Computed values

r2SCAN+rVV10 run on GeNb2Te4 (P21/c) finished: band centre from the valence band top (filled shells, Te 5s) = -11.53 eV, electrons per atom (filled shells, Te 5p) = 4.1, band centre from the valence band top (filled shells, Te 5p) = -3.24 eV
r²SCAN run on AlC2GaMn4 (P-6m2, #187) finished: nearest neighbours (Mn–C) = 1.98 Å, nearest neighbours (Mn–Ga) = 2.65 Å, nearest neighbours (Mn–Al) = 2.68 Å
r²SCAN run on Ag2PoS3 (Cc, #9) finished: nearest neighbours (Ag–S) = 2.49 Å, nearest neighbours (Po–S) = 2.50 Å
r²SCAN run on In3Ir5 (Cmmm, #65), 193Ir Mössbauer spectroscopy finished: mean isomer shift against Ir metal = -0.94 mm/s
HSE06 run on Ba2S6Tl3U (C2/m, #12) finished: calculated least direct gap = 2.35 eV
r²SCAN run on C4NbTa2Ti (P2/m, #10) finished: field gradient Vzz (Ti) = -0.29 ×10²¹ V/m², field gradient's asymmetry (Ti) = 0.95, quadrupole coupling size (Ti) = 1.71 MHz, highest NQR line (Ti) = 0.331 MHz, field gradient Vzz (Nb) = -1.06 ×10²¹ V/m², field gradient's asymmetry (Nb) = 0.31
r²SCAN run on P2RuV (Pmc21, #26) finished: log moment slope with log volume = 4.10, hydrostatic bulk modulus = 174 GPa
r²SCAN run on Pd3Zn3Al (R-3m) finished: plasma frequency = 4.92 eV, rms Fermi velocity = 7.29 ×10⁵ m/s, resistivity times mean free path = 15.5 ×10⁻¹⁶ Ω m², lowest plasma frequency = 4.84 eV, highest plasma frequency = 5.08 eV, resistivity times mean free path along best axis = 15.0 ×10⁻¹⁶ Ω m²
r²SCAN run on AlCr2Fe (F-43m, #216) finished: formation energy = 0.02 eV/atom
r2SCAN+U run on AgO6PuZn2 (P1, #1) finished: net magnetic moment = 0.00 μB/atom
r²SCAN run on ScZn2 (P-62m) finished: electrons per atom (filled shells, Sc 3d) = 2.2, band centre from the Fermi level (filled shells, Sc 3d) = -1.56 eV, electrons per atom (filled shells, Zn 3d) = 9.9, band centre from the Fermi level (filled shells, Zn 3d) = -7.36 eV
r2SCAN+U+rVV10 run on Cl6RbVY (P-31c, #163) finished: mean Bader charge (Rb) = 0.89 e, mean Bader charge (Y) = 2.19 e, mean Bader charge (V) = 1.45 e, mean Bader charge (Cl) = -0.75 e
r²SCAN run on Bi2CaO6Zr (R3, #146) finished: volume = 15.1 Å³/atom
r²SCAN run on Mg5PdSn (P4/mmm, #123) finished: resistivity times mean free path along worst axis = 17.1 ×10⁻¹⁶ Ω m²
r²SCAN run on BaIn (I4/mmm, #139) finished: width of hyperbolic range = 0.00 eV, mean interband ε2 from 800 to 2500 nm = 25
r²SCAN run on B2BaIrRh (I-4m2, #119) finished: states at Fermi level with spin-orbit coupling = 0.21 per eV per atom
HSE06 run on Cl4CoFe (P-42c, #112) finished: sizes of the largest moments within atomic spheres (Fe) = 3.49 μB, sizes of the largest moments within atomic spheres (Co) = 2.59 μB
r2SCAN+U run on KO10V4 (Cmcm, #63) finished: field gradient Vzz (K) = 0.17 ×10²¹ V/m², field gradient's asymmetry (K) = 0.20, quadrupole coupling size (K) = 0.242 MHz, highest NQR line (K) = 0.122 MHz
r²SCAN run on AuGa4La2Ni3 (P-4m2, #115) finished: states at the Fermi level = 0.72 per eV per atom
r²SCAN run on neodymium metaborate (C2/c, #15) finished: formation energy = -2.96 eV/atom
r²SCAN run on Ca2IrP2 (C2/m) finished: states at Fermi level with spin-orbit coupling = 0.36 per eV per atom, cohesive energy with spin-orbit coupling = 4.56 eV/atom
r²SCAN run on Eu6O12U (R-3, #148) finished: other spins edge below the valence band top = 1.15 eV, other spins edge above the conduction band bottom = 1.02 eV
r²SCAN run on AuGaLa (P-6m2, #187) finished: resistivity times mean free path along worst axis = 29.7 ×10⁻¹⁶ Ω m²
r²SCAN run on GdILi2O6 (R-3, #148) finished: hole mass (in the ab plane) = 3.9 m_e, hole mass (along c) = 2.5 m_e
r2SCAN+SOC run on barium zinc germanate (P63, #173) finished: valence spin splitting = 19 meV, conduction spin splitting = 0.00 meV
r²SCAN run on Cu2GdO4 (C2/c, #15) finished: electrons per atom (filled shells, Gd 5d) = 1.2, band centre from the valence band top (filled shells, Gd 5d) = -3.81 eV, electrons per atom (filled shells, Gd 4f) = 7.1, band centre from the valence band top (filled shells, Gd 4f) = -3.17 eV, electrons per atom (filled shells, Cu 3d) = 9.1, band centre from the valence band top (filled shells, Cu 3d) = -3.15 eV
r²SCAN run on Ga3Pt4SbSr2 (P-4m2, #115) finished: states at Fermi level with spin-orbit coupling = 0.37 per eV per atom
r²SCAN run on Sc2PdGa (P4/mmm) finished: electrons per atom (filled shells, Sc 3d) = 1.8, band centre from the Fermi level (filled shells, Sc 3d) = -2.13 eV, electrons per atom (filled shells, Pd 4d) = 9.3, band centre from the Fermi level (filled shells, Pd 4d) = -3.58 eV, electrons per atom (filled shells, Ga 4s) = 1.3, band centre from the Fermi level (filled shells, Ga 4s) = -6.59 eV
r²SCAN run on CCoY2Zn (P4/mmm, #123) finished: colour CIELAB (L*) = 76, colour CIELAB (a*) = -4, colour CIELAB (b*) = 0.00, colour CIELAB (C*) = 4
HSE06 run on Na3(H2SO4)(HSO4)3 (P1) finished: calculated band gap = 7.77 eV
HSE06 run on CeCl6Co (P-1, #2) finished: calculated band gap = 2.59 eV
r²SCAN run on Pd8AlBi2 (C2/m) finished: reflectance (450 nm) = 54 %, reflectance (550 nm) = 59 %, reflectance (633 nm) = 62 %, reflectance (650 nm) = 63 %